Computed values

crystal  space group  case  theory  remark  result
amorphous InGaZnO4  -  O atom (bonded to 1 In, 1 Ga and 1 Zn; 2.56 Å from the defect) at an O vacancy (charge +2; the missing O was bonded to 2 Ga and 1 Zn; nearest metals Ga at 2.3 Å, Zn at 2.4 Å, Ga at 2.4 Å, Ga at 3.1 Å and In at 3.5 Å)  LAK on r2SCAN geometries  such values missed their lab check; a learned potential made the glass  ¹⁷O C_Q 4.79 MHz
gas-phase reaction P(NEt2)3 → P(NHEt)(NEt2)2 + C2H4  -  -  transition-state theory on r2SCAN-D4//PBE0-D3(BJ)  not checked against measurements  log10 of the high-pressure-limit rate constant in s⁻¹ at 200 °C -17.2; log10 of the high-pressure-limit rate constant in s⁻¹ at 300 °C -11.9; log10 of the high-pressure-limit rate constant in s⁻¹ at 400 °C -8.1
unsupported 8-cation-layer Hf0.5Zr0.5O2 (112) slab cleaved from the tetragonal P42/nmc phase  -  orientation given in the axes of a 3.6 × 3.6 × 5.2 Å cell, Hf planes alternating with Zr planes, 3 H2O per surface, in-plane cell area 37 Å²  r2SCAN+rVV10  not checked against measurements; it may have no barrier to the lower form; only metastable  surface stress component parallel to the 5.06 Å lattice vector (positive = tensile) -1.38 N/m; surface stress component perpendicular to the 5.06 Å axis (positive in tension) 1.09 N/m; magnitude of the surface shear stress along the 5.06 Å cell edge 0.03 N/m
cation-codoped polar orthorhombic Hf0.5Zr0.5O2 containing Al (3.12% of cation sites) and Ta (3.12% of cation sites)  -  fully relaxed, one Hf15Zr15AlTaO64 SQS, uniform shift-across (SA) switching path through Pbcm, O passing through the cation planes  r2SCAN+rVV10  this method missed its lab check; real films switch at far lower fields  intrinsic E_c from the steepest slope of the path (forward) 14.0 MV/cm; intrinsic E_c from the steepest slope of the path (backward) 14.1 MV/cm
amorphous SiO2 with 4.1 OH per nm²  -  reaction Ru(tmm)(CO)3 → Ru(tmm)(CO)2* + CO (Ru(tmm)(CO)3 = tricarbonyl(trimethylenemethane)ruthenium) at a full inhibitor layer of tris(dimethylamino)(methyl)silane (bound by SiMe(NMe2)3 + H* → SiC5H15N2* + C2H7N; 1.4 per nm²), less one molecule per cell,, 1.45 nm² cell, gas at 10 Pa  transition-state theory on r2SCAN+rVV10  not checked against measurements; an unconfirmed saddle; one patch of a glass that a learned potential made; the slab has a lower form; with estimated vibrations  log₁₀ of the net reaction rate per surface site (s⁻¹) at 150 °C, side reactions ignored -15.2; log₁₀ of the net reaction rate per surface site (s⁻¹) at 250 °C, side reactions ignored -12.6; log₁₀ of the net reaction rate per surface site (s⁻¹) at 350 °C, side reactions ignored -10.8
reaction IrCp(CO)2* → IrCp(CO)* + CO* on Ir(111)  -  -  harmonic transition-state theory on optB88-vdW//rev-vdW-DF2  the same calculation in rev-vdW-DF2 missed its lab check on barriers  log10 of the rate constant of the forward reaction in s⁻¹ at 200 °C 10.1; log10 of the rate constant of the forward reaction in s⁻¹ at 300 °C 10.7; log10 of the rate constant of the forward reaction in s⁻¹ at 400 °C 11.1; lg(k_rev/s⁻¹) at 300 °C, site-normalised, unit coverages 6.0; log10 of the reactive sticking probability at 300 °C 0.0
the reaction C2H2* → 2 CH* on Mo(321)  -  -  harmonic transition-state theory on RPBE//rev-vdW-DF2  -  log10 of the rate constant of the forward reaction in s⁻¹ at 200 °C -1.5; log10 of the rate constant of the forward reaction in s⁻¹ at 300 °C 1.2; log10 of the rate constant of the forward reaction in s⁻¹ at 400 °C 3.0; lg(k_rev/s⁻¹) at 300 °C, site-normalised, unit coverages 2.6; log10 of the reactive sticking probability at 300 °C 0.0
Mo(HBr)(NH)Br2_ads → Mo(NH)Br2_ads + HBr_ads on Mo2N(001) (β phase, Mo/N surface termination)  -  -  r2SCAN+rVV10//rev-vdW-DF2  the same calculation in rev-vdW-DF2 missed its lab check; the saddle has no imaginary mode on a rigid slab  E_a from the adsorbed reactant 0.25 eV
Si0.5Ge0.5(100)-(2×1), with one H on each dimer atom  -  etch step (*Ge)(*GeH)(*Si)SiH + HF(g) → (*Ge)(*GeH)(*Si)SiF + H2(g) (HF replacing H), 1.22 nm² cell, Si site starting with bonds of 1.49 Å to H, 2.36 Å to another Si, and 2.40 and 2.45 Å to Ge  rev-vdW-DF2//r2SCAN+rVV10  not checked against measurements; one random arrangement of the alloy  adsorption energy of the unreacted molecule (negative = exothermic) -0.19 eV; reaction energy at infinite separation of both reactants and products -1.00 eV; reaction energy from the separated reactants to the adsorbed products, before desorption -1.05 eV; reaction energy of the product desorption step 0.05 eV
TiN(111), with a full layer of O in the places of the next N, and H on one O in three, carrying the product of Mo(CO)6 → Mo(CO)5* + CO  -  reaction Mo(CO)5* + H2 → Mo(CO)4(H2)* + CO, 0.93 nm² cell  rev-vdW-DF2//r2SCAN+rVV10  not checked against measurements; the precursor's own reaction is doubtful  energy change of reaction from isolated reactants to adsorbed products 0.78 eV; reaction energy including product desorption, relative to the separated reactants 1.05 eV; byproduct desorption energy, E_des 0.27 eV
hydroxylated α-Al2O3(0001), with 15.3 bridging OH per nm²  -  C atom (in a molecule with no bond to the surface; bonded to H and 2 C) of intact adsorbed acetylacetone (enol), coverage 0.73 per nm²  PBEsol ΔSCF on r2SCAN+rVV10 geometries  not checked against measurements  ΔE_B(C 1s) relative to gas-phase acacH (C bonded to H and 2 C) -0.85 eV
third transition state in the aqueous cleavage of the Ge-Ge bond of Ge(GeH3)(OH)2-GeH3 (a cluster model of germanium) by H3PO4  -  3 further explicit waters, etchant at 1 mol/L, associative path; at this point: 2 H transfers  B3LYP-D4/C-PCM  -  distance between the central Ge and the leaving Ge 4.150 Å; imaginary frequency magnitude 642 cm⁻¹
amorphous Ga2O3  -  Ga atom (neighbours O at 1.85, 1.89, 1.95 and 2.32 Å; nearest metal Ga at 2.89 Å; 2.04 Å from the defect) with the most spin in its sphere at an O vacancy holding one H (charge 0; as H on metal; the missing O was bonded to 3 Ga; nearest metals Ga at 1.6 Å, Ga at 2.0 Å, Ga at 2.1 Å, Ga at 3.3 Å and Ga at 3.4 Å)  HSE06 on r2SCAN geometries  not checked against measurements; a learned potential made the glass; this method's Ga and In couplings were 30 to 70% too small in two measured radicals; the isotropic part lacks core polarization; this form is never the stable one in HSE06  ⁶⁹Ga isotropic hyperfine coupling constant 1845 MHz; principal hyperfine parameter A_ii(⁶⁹Ga), smallest by absolute value 1786 MHz; principal ⁶⁹Ga hyperfine coupling constant of intermediate magnitude 1790 MHz; ⁶⁹Ga HFC tensor principal value of greatest magnitude 1960 MHz
Br-terminated Si(100)-(2×1) (one Br per dimer atom)  -  one impact of a neutral 35 eV Ar atom, incident along the normal, aimed at a point 0.1 Å from the highest Si atom, on a line that passes 0.77 Å from Br 2.1 Å above the top and 0.10 Å from Si at the top, slab at 0 K, at the moment of the greatest force on the projectile  RPBE on r2SCAN geometries  not checked against measurements; one trajectory, not a mean  potential energy relative to the slab at rest and the projectile at infinity 19.45 eV
a-InGaO (In:Ga = 1:1)  -  O atom (bonded to 3 In; 3.87 Å from the defect) at interstitial H (charge -1; as a hydroxyl; nearest metals Ga at 2.4 Å, In at 2.6 Å, In at 2.7 Å, Ga at 2.8 Å and Ga at 2.9 Å)  LAK on r2SCAN geometries  such values missed their lab check; a learned potential made the glass; the structure isn't a minimum in HSE06; metals trap two of the electrons, and in HSE06 such forms are almost never as stable as charge +1; includes a lasting rearrangement of the glass; the sign means little, as η is near 1  ¹⁷O C_Q -4.43 MHz
gas-phase ion-pair formation e⁻ + Ta(OMe)2 → Ta(OMe)⁺ + OCH3⁻ + e⁻  -  -  CCSD(T)//ωB97X-D3(BJ)  not checked against measurements; a ground state's spin is unsure  thermochemical reaction threshold ΔE(0 K) 10.57 eV
c-In2O3  -  point defect S_{O}, charge +1, spin 1/2, about C1 symmetry, nucleus: O with 4 In at 2.13 to 2.26 Å, 3.12 Å from the atom with the most spin  r2SCAN on HSE06 geometries  this charge is never the stable one  eQV_zz/h at the ¹⁷O nucleus -1.94 MHz; spin-up minus spin-down electron count in the atom's Voronoi cell 0.051 electrons
elementary step cyclo[C(CHCH2)CH(O)CHCHCHCH]* + O* -> cyclo[C(CHCH)CH(O)CHCHCHCH]* + OH* on the Ru(10-15) surface  -  -  r2SCAN+rVV10//rev-vdW-DF2  not checked against measurements  reaction energy for separately adsorbed reactants and products 0.25 eV
Mo monomer on bare NiAl(110)  -  -  r2SCAN+rVV10  functionals disagree on its spin  shortest distance to an Ni atom at the transition state of the lowest-barrier hop 2.40 Å; adatom height at the transition state of the easiest hop, relative to the clean surface's outermost atom 1.98 Å; Bader charge at the transition state of the lowest-barrier hop 0.09 e; abs(m_s) of the adatom from Hirshfeld partitioning, saddle point of the lowest-barrier hop 4.03 Bohr magnetons
process MoOFCl(g) + e⁻ → MoFCl(g) + O⁺(g) + 2e⁻  -  -  ωB97M-V//ωB97X-D3(BJ)  not checked against measurements  thermochemical reaction threshold ΔE(0 K) 20.38 eV
Al-decorated Σ9 (114)[1-10] symmetric tilt grain boundary in fcc Cu  -  boundary loaded with 0.92 solute atoms per nm²  RPBE  the same calculation in r2SCAN missed its lab check; a lower structure may exist  segregation energy at the most stable site, relative to the most stable site in bulk Cu (negative = bound) -0.03 eV
SiCl3I* → SiCl3* + I* on Co/Si-terminated CoSi(100)  -  -  harmonic transition-state theory on r2SCAN+rVV10//rev-vdW-DF2  the same calculation in rev-vdW-DF2 missed its lab check on barriers; the slab's lower magnetic state isn't used  log10 of the rate constant of the forward reaction in s⁻¹ at 200 °C 10.7; log10 of the rate constant of the forward reaction in s⁻¹ at 300 °C 11.0; log10 of the rate constant of the forward reaction in s⁻¹ at 400 °C 11.3; lg(k_rev/s⁻¹) at 300 °C, site-normalised, unit coverages -1.4; log10 of the reactive sticking probability at 300 °C 0.0
Gd-doped rocksalt Al0.83Sc0.17N with 2.08% of the cation sites substituted  -  zero stress, one Al39Sc8GdN48 special quasirandom structure (SQS)  r2SCAN  not checked against measurements  lattice constant a 4.161 Å
rutile SnO2  -  point defect Al_{Sn}, charge 0, spin 1/2, about C2v symmetry, nucleus: Sn with 6 O at 2.07 to 2.10 Å, 3.67 Å from the atom with the most spin, mean of 2 alike  HSE06  the isotropic part lacks core polarization  a_iso(¹¹⁹Sn) 22.4 MHz; anisotropic ¹¹⁹Sn hyperfine coupling constant b (A∥ = a + 2b) -0.43 MHz
amorphous HfO2 bearing 6.7 OH groups per square nanometer  -  C atom (in C11H24HfN3; bonded to H, 2 C and Hf; one of 5 alike) of reacted HfCp(NMe2)3 (split into C9H17HfN2 (on O) and C2H7N (with H from the slab, with no bond to the surface)), coverage 0.84 × 10¹⁴ cm⁻²  r2SCAN ΔSCF on r2SCAN+rVV10 geometries  not checked against measurements; one small patch, and a learned potential made the glass; other products may be lower  C 1s binding energy shift relative to C bonded to H, 2 C and Hf in gas-phase HfCp(NMe2)3 -1.67 eV; initial-state part of the C 1s shift (relative to C bonded to H, 2 C and Hf in gaseous HfCp(NMe2)3) -0.73 eV; final-state (screening) part of the C 1s shift (relative to C bonded to H, 2 C and Hf in gaseous HfCp(NMe2)3) -0.94 eV
bimolecular gas-phase abstraction step H + RhCl(CO)2 → Rh(CO)2 + HCl  -  -  PW6B95-D3(BJ)//ωB97X-D3(BJ)  the same calculation in ωB97M-V missed its lab check on transition metals' reaction enthalpies  enthalpy of reaction at 298 K -76.9 kJ/mol
wurtzite GaN  -  nearest-neighbor Vac_{N}–Si_{Ga} pair, total magnetic moment 1 μB for q = +3 and 0 μB for q = +2, metastable configuration at q = +3  r2SCAN  one charge is never the lowest (negative U); the pair isn't bound at some charges; one charge would lose its carrier to a band; this method missed its lab check  (3+/2+) triple donor level above the valence band -0.44 eV; (3+/2+) triple donor level below the conduction band 2.81 eV
gaseous CH2=NH  -  name: methanimine  CCSD(T)//ωB97X-D3(BJ)  -  ionisation energy (vertical) 10.71 eV; adiabatic ionization energy 9.90 eV
amorphous Si28B6P4O75 (BPSG, 3 B : 2 P : 14 Si)  -  reaction B-O + H2 → B-H + H-O of one molecule with one B-O bond, at a representative 1.35 Å B–O bond, attacked B coordinated by 3 O, leaving O by 1 B and 1 Si, B–O–Si angle 149°  PBE0-D3(BJ) on r2SCAN+rVV10 geometries  the glass is a bond-switching model; the attacked bond doesn't fully break  theoretical E_g(Γ) at the transition state 7.74 eV; theoretical cell bandgap at the Γ point after the reaction 7.57 eV
beta-Si3N4  #176  point defect Mg_{i}  HSE06  a lower state may be missing; this method missed its lab check on levels  emission linewidth at 300 K for hole capture by the +1 charge state 0.62 eV
Ni2Si  #62  hydrogen diffusing interstitially  RPBE on rescaled r2SCAN geometries  not checked against measurements; reaching this path from the most stable site may cost more  migration energy for three-dimensional diffusion excluding zero-point energy 0.42 eV; migration energy E_m for three-dimensional diffusion including r2SCAN ZPE 0.46 eV
a regular Si-Si bond near the interface of Si4O5N2 on Si(001)  -  1.0 Å into the Si from interface 1, at a site bonded to 1 O + 3 Si, Fermi level at the VBM of Si  HISS  one site in one model; not checked against measurements  charge-state +2 formation energy measured from the as-built neutral site 1.09 eV; charge-state 0 formation energy measured from the as-built neutral site 0.00 eV